When an O atom (bonded to 2 Si at 1.64 to 1.66 Å and 1 La at 2.78 Å; 0.5 Å into the amorphous SiO2 from the interface) in a stack of amorphous La2O3 film on amorphous SiO2 is calculated with HSE06 ΔSCF (remark: atoms' shifts narrowly missed their lab check; one small model of the interface; includes this model's interface dipole), the O 1s binding energy shift relative to the average inside the amorphous La2O3 is 3.70 eV.

When an O atom (neighbours In at 2.01 Å (which has 5 O), In at 2.12 Å (6 O), In at 2.20 Å (5 O); 2.64 Å from the defect) at an O vacancy holding one H (charge -1; as H on metal; the missing O was bonded to 2 In and 1 Ga; nearest metals In at 1.9 Å, In at 2.1 Å, Ga at 2.9 Å, In at 3.1 Å and Ga at 3.2 Å) in In-Ga-Zn oxide (amorphous, 4:2:3 metal atomic ratio) is calculated with LAK ΔSCF on r2SCAN geometries (remark: not checked against measurements; a learned potential made the glass; it may ionize in a larger cell; metals trap two of the electrons, and in HSE06 such forms are almost never as stable as charge +1; includes a lasting rearrangement of the glass; without the cell's charged background, about 0.2 eV higher per unit of positive charge), the core-electron binding energy shift ΔCEBE of O 1s from the O mean in the defect-free film is -0.62 eV.

We ran r2SCAN ΔSCF on HSE06 geometries on an O atom (bonded to 3 Hf at 2.08 to 2.22 Å; 3.9 Å from the defect's centre; 1.7 Å into the amorphous HfO2 from the interface) at an O vacancy with 2 N in place of 2 O beside it (charge 0; 1.1 Å into the amorphous InGaZn4O7 from the interface) in a stack of amorphous HfO2 film on amorphous InGaZn4O7 (remark: atoms' shifts narrowly missed their lab check; one small model of the interface; includes a wider rearrangement of the stack) and found that its ΔBE (O 1s, same atom, with defect minus without) is -0.01 eV.

We ran HSE06 ΔSCF on an O atom (bonded to 1 Si at 1.61 Å and 1 In at 2.00 Å with an angle of 132°; 1.8 Å from the defect's centre; 0.9 Å into the amorphous SiO2 from the interface) at an O vacancy with added 2 H (charge +2; 1.0 Å into the amorphous SiO2 from the interface) in a stack of amorphous SiO2 on amorphous InGaZnO4 (remark: atoms' shifts narrowly missed their lab check; one small model of the interface; includes a wider rearrangement of the stack) and found that its ΔBE (O 1s, same atom, with defect minus without) is 1.68 eV.

We ran HSE06 ΔSCF on r2SCAN geometries on an O atom (neighbours Zn at 1.92 Å (which has 4 O), Zn at 1.97 Å (4 O), Zn at 2.01 Å (4 O), In at 2.29 Å (6 O)) in In-Ga-Zn oxide (amorphous, 1:1:2 metal atomic ratio) (undefected host, quenched structure no. 6) (remark: not checked against measurements; a learned potential made the glass) and found that its core-electron binding energy shift ΔCEBE of O 1s from the O mean in the defect-free film is -0.15 eV.

We ran LAK ΔSCF on r2SCAN geometries on an O atom (bonded to 3 Al at 1.79 to 1.82 Å; 3.5 Å into the amorphous Al2O3 from the electrode's outer plane) in a stack of W/a-Al2O3/W junction with (110)-oriented electrodes (remark: atoms' shifts narrowly missed their lab check; one small model of the interface; the stack has a lower, rebuilt form; the shift's zero is unsure by a few tenths of an eV) and found that its O 1s core-electron binding energy shift (ΔCEBE), zeroed at the mean for amorphous Al2O3 lying 3 to 5.5 Å from the metal is -0.60 eV.

We ran HSE06 ΔSCF on an O atom (bonded to 2 Si at 1.57 to 1.81 Å with an angle of 158°; 2.2 Å from the defect's centre; 2.1 Å into the amorphous SiO2 from the interface) at interstitial H (charge -1; 3.8 Å into the amorphous SiO2 from the interface) in a stack of SiO2 on Si(001) (model 2) (remark: atoms' shifts narrowly missed their lab check; one small model of the interface) and found that its ΔBE (O 1s, same atom, with defect minus without) is -2.73 eV.

When an O atom (in C6H20HfN3O3Sn; bonded to H, Sn and Hf) of the adsorbed product of the step Sn-O-H* + Hf(NMe2)4 → Sn-O-Hf(NMe2)3* + HNMe2 (earlier: SnCl4 binds at O-H and loses Cl as HCl, then H2O replaces the grafted group's Cl with OH, releasing HCl (three times)) on α-cristobalite SiO2 (101) with silanol number αOH = 4.9 nm⁻² (single silanols) (adsorbed at an areal density of 0.61/nm²) is calculated with r2SCAN ΔSCF on r2SCAN+rVV10 geometries (remark: not checked against measurements; the product may have lower forms), the O 1s CLS relative to O coordinated to 2 H in an isolated H2O molecule is -2.18 eV, the initial-state contribution to the O 1s core-level shift relative to O bonded to 2 H in gas-phase H2O is 0.58 eV and the final-state component ΔE_final of the O 1s shift from O bonded to 2 H in H2O gas is -2.76 eV.

When an O atom (bonded to 2 Si at 1.61 to 1.64 Å with an angle of 124°; 2.4 Å into the amorphous SiO2 from the SiO2/HfO2 interface nearest the channel's lower face) in a stack of HfO2/SiO2 dielectric stack on the (001) surface of Si0.75Ge0.25 constrained in plane to the Si lattice constant is calculated with r2SCAN ΔSCF on HSE06 geometries (remark: atoms' shifts narrowly missed their lab check; one small model of the interface; the alloy is an ordered stand-in), the O 1s CLS (ref. mean BE inside a-SiO2 on the upper channel surface) is -0.23 eV.

We ran HSE06 ΔSCF on r2SCAN geometries on a random atom in In-Ga-Zn oxide (amorphous, 3:2:1 metal atomic ratio) (free of defects) (remark: not checked against measurements; a learned potential made the glass) and found that its O 1s core-level shift (CLS) from the mean O 1s binding energy of the defect-free film, averaged over the 4 sites with 2 In and 1 Ga nearest neighbours is -0.03 eV, its O 1s core-level shift (CLS) from the mean O 1s binding energy of the defect-free film, averaged over the 3 sites with 3 In and 1 Ga nearest neighbours is 0.08 eV, its site-averaged Zn 2p CLS (4 sites, site BE minus mean Zn BE in the defect-free film) is -0.02 eV, its lowest of 4 site-resolved zinc 2p binding-energy shifts, with the zinc mean in the defect-free film taken as zero is -0.29 eV, its XPS binding-energy shift of Zn 2p from the zinc average in the defect-free film (highest value among 4 sites) is 0.25 eV and its Zn 2p ΔBE spread (1σ over 4 sites) is 0.23 eV.

We ran HSE06 ΔSCF on r2SCAN geometries on an O atom (neighbours Zn at 1.94 Å (which has 4 O), In at 2.04 Å (5 O), In at 2.20 Å (3 O); 3.68 Å from the defect) at an O vacancy holding one H (charge -1; as H on metal; the missing O was bonded to 2 In and 1 Ga; nearest metals Ga at 1.7 Å, In at 1.9 Å, Ga at 3.3 Å, Zn at 3.6 Å and In at 3.7 Å) in low-density amorphous InGaZnO4 (4.75 g/cm³) (remark: not checked against measurements; a learned potential made the glass; it may ionize in a larger cell; metals trap two of the electrons, and in HSE06 such forms are almost never as stable as charge +1; without the cell's charged background, about 0.2 eV higher per unit of positive charge) and found that its core-electron binding energy shift ΔCEBE of O 1s from the O mean in the defect-free film is -1.44 eV.

When an O atom (of a hydroxyl; neighbours Zn at 1.91 Å (which has 4 O), Zn at 2.03 Å (4 O), In at 2.28 Å (6 O); H at 1.017 Å; 1.02 Å from the defect) at interstitial H (charge -1; as a hydroxyl; nearest metals Zn at 2.4 Å, In at 2.5 Å, Zn at 2.7 Å, Zn at 2.7 Å and In at 2.9 Å) in In-Ga-Zn oxide (amorphous, 2:1:2 metal atomic ratio) is calculated with r2SCAN ΔSCF (remark: a learned potential made the glass; metals trap two of the electrons, and in HSE06 such forms are almost never as stable as charge +1; includes a lasting rearrangement of the glass; without the cell's charged background, about 0.2 eV higher per unit of positive charge), the core-electron binding energy shift ΔCEBE of O 1s from the O mean in the defect-free film is 1.58 eV.

We ran HSE06 ΔSCF on r2SCAN geometries on a H interstitial defect next to substitutional Al on the Si site in sinoite (N2OSi2) (charge 0, atom: O with 1 Si at 1.59 Å and 1 Al at 1.70 Å, 1.7 Å from the defect) (remark: such values missed their lab check) and found that its binding-energy shift of the O 1s photoemission peak from its position in the defect-free material is -0.95 eV.

When substitutional Si on the Hf site in ordered Hf0.5Zr0.5O2 (Pc, #7) (polar orthorhombic phase, Hf and Zr in alternate (001) planes, charge 0, atom: O with 1 Si at 1.71 Å, 2 Zr at 2.17 to 2.37 Å and 1 Hf at 2.22 Å, 1.7 Å from the defect) is calculated with PBEsol ΔSCF on r2SCAN geometries (remark: such values missed their lab check), the O 1s BE shift referenced to the same crystallographic site in the pristine host is 1.55 eV and the O 1s core-level binding energy shift relative to the average over O sites in the perfect crystal is 1.33 eV.

When an O atom (neighbours Zn at 2.01 Å (which has 3 O), In at 2.07 Å (5 O), In at 2.08 Å (5 O); 3.13 Å from the defect) at an O vacancy holding one H (charge -1; as H on metal; the missing O was bonded to 1 Ga and 3 Zn; nearest metals Ga at 1.7 Å, Zn at 2.0 Å, Zn at 2.7 Å, Zn at 3.1 Å and Zn at 3.2 Å) in In-Ga-Zn oxide (amorphous, 1:3:6 metal atomic ratio) is calculated with HSE06 ΔSCF on r2SCAN geometries (remark: not checked against measurements; a learned potential made the glass; it may ionize in a larger cell; metals trap two of the electrons, and in HSE06 such forms are almost never as stable as charge +1; without the cell's charged background, about 0.2 eV higher per unit of positive charge), the core-electron binding energy shift ΔCEBE of O 1s from the O mean in the defect-free film is -1.09 eV.

We ran r2SCAN ΔSCF on r2SCAN+rVV10 geometries on an O atom (in CH3O3S; bonded to S, and to 3 Mg of the surface) of the adsorbed product of the step OH* + MeSO3H → O3SMe* + H2O on hydroxylated (111) surface of MgO with a bridging OH coverage of 13.1 nm⁻² (adsorbed at an areal density of 1.09/nm²) (remark: not checked against measurements; the product may have lower forms) and found that its O 1s XPS chemical shift from O bound to S in gas-phase methanesulfonic acid (MSA) is -2.89 eV, its initial-state part of the O 1s shift (relative to O bonded to S in gaseous MeSO3H) is -1.48 eV and its final-state (screening) part of the O 1s shift (relative to O bonded to S in gaseous MeSO3H) is -1.41 eV.